First-principles data

When HfNb₆C₂N₅ (space group Imm2, No. 44) is calculated with TM, the density of states within about 0.4 eV of the Fermi level is 0.416 states/eV per atom. We ran DFT-PBEsol on Cr₃Mo₃Si₂ (space group R3̄, No. 148) (uniaxial ε_[11̄00] = +2%, ε_⊥ = 0) and found that its density of states within about 0.4 eV of the Fermi level is 0.638 states/eV per atom, its energy relative to the unstrained cell is 6.785 meV/atom and its uniaxial stress, positive in tension is 8.350 GPa. When Ba₂Cu₂BiAs (space group P6̄m2, No. 187) (ordered P6̄m2 structure with 50% unlike-atom pairs) is calculated with DFT-r2SCAN, the density of states within about 0.4 eV of the Fermi level is 0.174 states/eV per atom and the energy relative to the P-6m2 order with 0% unlike pairs is -13.94 meV/atom. We ran TM on Ta3W2Mo (space group Cmmm) and found that its density of states within about 0.4 eV of the Fermi level is 0.783 states/eV per atom. When CrAl (space group Pm3̄m, No. 221) is calculated with DFT (LDA), the density of states within about 0.4 eV of the Fermi level is 1.285 states/eV per atom and the largest spin moment on one atom is 2.346 μB. When Ba5YC6 (space group C2/m) is calculated with SCAN+rVV10, the density of states within about 0.4 eV of the Fermi level is 1.099 states/eV per atom. We ran DFT-r2SCAN on Co₂Pt₃Pd₂ (space group C2/m, No. 12) (collinear AFM, moments changing sign from one (010) plane to the next) (remark: doubtful: the cell isn't fully relaxed) and found that its density of states within about 0.4 eV of the Fermi level is 1.103 states/eV per atom and its largest spin moment on one atom is 2.243 μB. When MgCd₃Te₄ (space group P2₁/m, No. 11) is calculated with optPBE-vdW, the density of states within about 0.4 eV of the Fermi level is 0.290 states/eV per atom. When VPt3Se5Te3 (space group P3m1) is calculated with optB88-vdW, the density of states within about 0.4 eV of the Fermi level is 0.440 states/eV per atom, the spin polarisation near the Fermi level is 46.51 % and the largest spin moment on one atom is 1.728 μB. When Ni₆Ag₂SnPb₁₁ (space group Pm, No. 6) is calculated with AM05, the density of states within about 0.4 eV of the Fermi level is 0.509 states/eV per atom. When Y7LuC3N (space group R3m) is calculated with DFT-r2SCAN, the density of states within about 0.4 eV of the Fermi level is 0.669 states/eV per atom. We ran DFT-PBEsol on NbMoAs4 (space group P2/m) (+2.25% shear strain between [010] and [001]) and found that its density of states within about 0.4 eV of the Fermi level is 0.359 states/eV per atom, its energy relative to the unstrained cell is 3.230 meV/atom and its shear stress is 2.685 GPa.